First-principles data

## WRuB$_4$ [P$\bar{6}$m2]
PET-MAD-S 1.6 (machine-learned potential) results
bulk modulus B$_0$: 267 GPa

## ordered GaP$_{0.4}$Sb$_{0.6}$ [R3m]
PET-OMAD-S (machine-learned potential) results
bulk modulus B$_0$: 58 GPa

## ordered Hf$_{0.5}$Ti$_{0.5}$N(11$\bar{2}$0) surface [P6$_3$/mmc], 4.6 Å thick film
DFT-HSE06 results
electron work function: 3.28 eV

## TiMo$_3$C$_2$N$_2$ [P3m1], B$_\text{C}$ (next to 3 Mo and 3 Ti), 1 out of 8
DFT-r2SCAN results
substitution energy E$_{sub}$: 0.85 eV